Computed values

formula, space group, theory, result
ZrTi2C2, #166, r²SCAN, ε2 at 3 eV excluding the intraband (Drude) term 14; ε2 at 5 eV excluding the intraband (Drude) term 8.6
Sc5Ni4In, #123, r²SCAN, ε2 at 0.5 eV excluding the intraband (Drude) term 49; ε2 at 0.75 eV excluding the intraband (Drude) term 22; ε2 at 1 eV excluding the intraband (Drude) term 16; ε2 at 1.25 eV excluding the intraband (Drude) term 12; ε2 at 1.5 eV excluding the intraband (Drude) term 8.3; ε2 at 2 eV excluding the intraband (Drude) term 8.2
Y3CuAu2, #164, r²SCAN, ε2 at 3 eV excluding the intraband (Drude) term 7.0; ε2 at 5 eV excluding the intraband (Drude) term 7.0
SrMg10Ag2, #69, r²SCAN, ε2 at 3 eV excluding the intraband (Drude) term 4.9; ε2 at 5 eV excluding the intraband (Drude) term 1.4
RuIrZnSn, #216, r²SCAN, ε2 at 3 eV excluding the intraband (Drude) term 9.0; ε2 at 5 eV excluding the intraband (Drude) term 5.7
Hf4Te5S, C2/m, r²SCAN+rVV10, ε2 at 0.5 eV excluding the intraband (Drude) term 11; ε2 at 0.75 eV excluding the intraband (Drude) term 8.7; ε2 at 1 eV excluding the intraband (Drude) term 7.1; ε2 at 1.25 eV excluding the intraband (Drude) term 8.1; ε2 at 1.5 eV excluding the intraband (Drude) term 12; ε2 at 2 eV excluding the intraband (Drude) term 24
Pd2RhTe6, #12, r²SCAN+rVV10, ε2 at 3 eV excluding the intraband (Drude) term 13; ε2 at 5 eV excluding the intraband (Drude) term 4.7
Mg2Pd3Ag2, R-3m, r²SCAN, ε2 at 0.5 eV excluding the intraband (Drude) term 97; ε2 at 0.75 eV excluding the intraband (Drude) term 37; ε2 at 1 eV excluding the intraband (Drude) term 22; ε2 at 1.25 eV excluding the intraband (Drude) term 16; ε2 at 1.5 eV excluding the intraband (Drude) term 14; ε2 at 2 eV excluding the intraband (Drude) term 11
Hf3Cu4Si4, #71, r²SCAN, ε2 at 0.5 eV excluding the intraband (Drude) term 57; ε2 at 0.75 eV excluding the intraband (Drude) term 24; ε2 at 1 eV excluding the intraband (Drude) term 20; ε2 at 1.25 eV excluding the intraband (Drude) term 18; ε2 at 1.5 eV excluding the intraband (Drude) term 18; ε2 at 2 eV excluding the intraband (Drude) term 19
VWMoRu, #216, r²SCAN, ε2 at 0.5 eV excluding the intraband (Drude) term 74; ε2 at 0.75 eV excluding the intraband (Drude) term 66; ε2 at 1 eV excluding the intraband (Drude) term 35; ε2 at 1.25 eV excluding the intraband (Drude) term 34; ε2 at 1.5 eV excluding the intraband (Drude) term 48; ε2 at 2 eV excluding the intraband (Drude) term 36
La3NiC4, C2/m, r²SCAN, ε2 at 0.5 eV excluding the intraband (Drude) term 35; ε2 at 0.75 eV excluding the intraband (Drude) term 40; ε2 at 1 eV excluding the intraband (Drude) term 36; ε2 at 1.25 eV excluding the intraband (Drude) term 26; ε2 at 1.5 eV excluding the intraband (Drude) term 18; ε2 at 2 eV excluding the intraband (Drude) term 9.2
NiPtZn2, #59, r²SCAN, ε2 at 3 eV excluding the intraband (Drude) term 11; ε2 at 5 eV excluding the intraband (Drude) term 6.9